HSE06 hybrid DFT predicts that Al$_{Zn}$ in orthorhombic Ge$_{2}$Hf$_{2}$PdZn (Pmc2$_{1}$) (1 of 4 replaced) has a near-Fermi-level density of states (DOS, window half-width ≈ 0.4 eV) of 0.410 states/eV per atom.
LDA+U+SOC gives Ge$_{Cu}$ in tetragonal CuO (P4$_{2}$/mmc) (1 of 16 replaced) a near-Fermi-level density of states (DOS, window half-width ≈ 0.4 eV) of 0.514 states/eV per atom.
DFT-LDA gives monoclinic SnTe$_{8}$TiZr$_{2}$ (C2/m) a near-Fermi-level density of states (DOS, window half-width ≈ 0.4 eV) of 0.476 states/eV per atom.
r2SCAN meta-GGA predicts that Si$_{Ga}$ in cubic AuGaZr$_{6}$ (Pm-3) (1 of 4 replaced) has a near-Fermi-level density of states (DOS, window half-width ≈ 0.4 eV) of 0.846 states/eV per atom.
HSE06 hybrid DFT gives neutral V$_{Pt}$ (site 4 of 4) in tetragonal Ca$_{2}$MgP$_{3}$Pt$_{7}$ (I-4m2) (26-atom host supercell) a near-Fermi-level density of states (DOS, window half-width ≈ 0.4 eV) of 0.313 states/eV per atom.
HSE06 hybrid DFT predicts that cubic Co$_{11}$Si$_{5}$ (Pm-3m) has a near-Fermi-level density of states (DOS, window half-width ≈ 0.4 eV) of 0.247 states/eV per atom, a spin polarisation of the electronic states near the Fermi level of 17.43 % and a largest atomic spin magnetic moment of 1.764 μ_B.
r2SCAN meta-GGA predicts that monoclinic Ag$_{2}$CoCu (Cm) has a near-Fermi-level density of states (DOS, window half-width ≈ 0.4 eV) of 0.482 states/eV per atom, a spin polarisation of the electronic states near the Fermi level of -43.43 % and a largest atomic spin magnetic moment of 2.055 μ_B.
r²SCAN+rVV10 gives neutral V$_{Co}$ in hexagonal CCoZr (P-62m) (27-atom host supercell) a near-Fermi-level density of states (DOS, window half-width ≈ 0.4 eV) of 0.265 states/eV per atom, a spin polarisation of the electronic states near the Fermi level of -2.52 %, a net μ$_{spin}$ per cell of 9.071 μ_B and a largest atomic spin magnetic moment of 1.345 μ_B.
DFT (PBEsol) gives Cl$_{Br}$ (site 3 of 4) in rhombohedral Br$_{12}$CSc$_{7}$ (R3) (1 of 24 replaced) a near-Fermi-level density of states (DOS, window half-width ≈ 0.4 eV) of 0.405 states/eV per atom.
r2SCAN meta-GGA gives neutral Ni$_{Ti}$ in tetragonal NiTi$_{2}$ (I4/mcm) (24-atom host supercell) a near-Fermi-level density of states (DOS, window half-width ≈ 0.4 eV) of 1.268 states/eV per atom.
HSE06 hybrid DFT predicts that hexagonal C$_{2}$Mo$_{3}$N$_{2}$Ta (P-6m2) has a near-Fermi-level density of states (DOS, window half-width ≈ 0.4 eV) of 0.189 states/eV per atom.
r2SCAN meta-GGA predicts that cubic B$_{6}$Tb (Pm-3m) (remark: doubtful: the cells may be in different spin or electronic states, so their differences needn't come from the stated change) has a near-Fermi-level density of states (DOS, window half-width ≈ 0.4 eV) of 0.615 states/eV per atom, a spin polarisation of the electronic states near the Fermi level of -84.71 % and a largest atomic spin magnetic moment of 5.669 μ_B.
LAK gives a neutral W vacancy in WPt5 (R32) (24-atom cell) a near-Fermi-level density of states (DOS, window half-width ≈ 0.4 eV) of 0.835 states/eV per atom.
MGGAC gives Ta3Rh (Pm-3n) a near-Fermi-level density of states (DOS, window half-width ≈ 0.4 eV) of 0.612 states/eV per atom.
WC predicts that tetragonal B$_{2}$FeMn$_{2}$ (P4/mbm) has a near-Fermi-level density of states (DOS, window half-width ≈ 0.4 eV) of 0.793 states/eV per atom, a spin polarisation of the electronic states near the Fermi level of 20.31 % and a largest atomic spin magnetic moment of 1.785 μ_B.
HSE06 hybrid DFT gives a neutral O interstitial in Ta2V3W (R-3m) (24-atom cell) (remark: doubtful: the average over energy may be far from the value at the Fermi level itself, and can even change the other way) a near-Fermi-level density of states (DOS, window half-width ≈ 0.4 eV) of 0.381 states/eV per atom.
r²SCAN+SOC gives Ta$_{Zr}$ in hexagonal NiZn$_{3}$Zr$_{2}$ (P6$_{3}$/mmc) (1 of 12 replaced) a near-Fermi-level density of states (DOS, window half-width ≈ 0.4 eV) of 0.812 states/eV per atom.
r2SCAN meta-GGA predicts that La2Zn3AlGe4 (P-4m2) (remark: doubtful) has a near-Fermi-level density of states (DOS, window half-width ≈ 0.4 eV) of 0.322 states/eV per atom.
r2SCAN meta-GGA predicts that neutral Pt$_{Al}$ (next to 6 Al, 4 Cu and 2 Pt) in tetragonal Al$_{3}$Cu$_{2}$Pt$_{3}$ (P4mm) (32-atom host supercell) has a near-Fermi-level density of states (DOS, window half-width ≈ 0.4 eV) of 0.347 states/eV per atom.
HSE06 hybrid DFT predicts that tetragonal Co$_{2}$GeMg$_{2}$ (P4/mbm) has a near-Fermi-level density of states (DOS, window half-width ≈ 0.4 eV) of 0.269 states/eV per atom, a spin polarisation of the electronic states near the Fermi level of -8.54 % and a largest atomic spin magnetic moment of 1.868 μ_B.
r2SCAN meta-GGA predicts that B4NP2As (Cm) has a near-Fermi-level density of states (DOS, window half-width ≈ 0.4 eV) of 0.045 states/eV per atom.
DFT (PBEsol) gives orthorhombic Ca$_{2}$Cu (Pnma) a near-Fermi-level density of states (DOS, window half-width ≈ 0.4 eV) of 0.780 states/eV per atom.
r2SCAN meta-GGA predicts that neutral V$_{Sn}$ (next to 4 S and 2 Te) in monoclinic HfS$_{2}$SnTe$_{2}$ (Cm) (36-atom host supercell) (remark: doubtful: the average over energy may be far from the value at the Fermi level itself, and can even change the other way) has a near-Fermi-level density of states (DOS, window half-width ≈ 0.4 eV) of 0.119 states/eV per atom.
rev-vdW-DF2 predicts that triclinic GaSr$_{3}$Zn$_{3}$ (P-1) has a near-Fermi-level density of states (DOS, window half-width ≈ 0.4 eV) of 0.692 states/eV per atom.
r²SCAN+D3(BJ) predicts that P substituting for Sn in BiGaSnTe (R3m) (1 in 7) has a near-Fermi-level density of states (DOS, window half-width ≈ 0.4 eV) of 0.157 states/eV per atom.
DFT (PBEsol) predicts that Pd4Al7Co (Amm2) (middle pair) has a near-Fermi-level density of states (DOS, window half-width ≈ 0.4 eV) of 0.549 states/eV per atom, a spin polarisation of the electronic states near the Fermi level of -27.58 %, a net μ$_{spin}$ per cell of 1.918 μ_B and a largest atomic spin magnetic moment of 1.241 μ_B.
DFT (PBEsol) gives Mn substituting for W (next to 6 Mo and 2 W) in W5Mo7 (C2/m) (1 in 15) a near-Fermi-level density of states (DOS, window half-width ≈ 0.4 eV) of 0.593 states/eV per atom, a spin polarisation of the electronic states near the Fermi level of 8.15 % and a largest atomic spin magnetic moment of 2.117 μ_B.
DFT (PBEsol) predicts that hexagonal Ba$_{4}$CuPdZn$_{2}$ (P-6m2) has a near-Fermi-level density of states (DOS, window half-width ≈ 0.4 eV) of 0.830 states/eV per atom.
r²SCAN+SOC predicts that Cl$_{S}$ (site 3 of 3) in monoclinic Pt$_{2}$S$_{3}$Se$_{5}$Ti$_{2}$ (Pm) (8.33% Cl-doped) has a near-Fermi-level density of states (DOS, window half-width ≈ 0.4 eV) of 0.341 states/eV per atom.
DFT (PBEsol) predicts that neutral Sn$_{i}$ in rhombohedral Au$_{6}$SnZn$_{8}$ (R-3) (30-atom host supercell) has a near-Fermi-level density of states (DOS, window half-width ≈ 0.4 eV) of 0.236 states/eV per atom.
OFR2 predicts that hexagonal S$_{4}$V$_{3}$ (P6$_{3}$/m) has a near-Fermi-level density of states (DOS, window half-width ≈ 0.4 eV) of 0.551 states/eV per atom.
HSE12s predicts that a neutral Ca-on-Ba antisite in BaCaIrGa (R3m) (28-atom cell) has a near-Fermi-level density of states (DOS, window half-width ≈ 0.4 eV) of 0.675 states/eV per atom.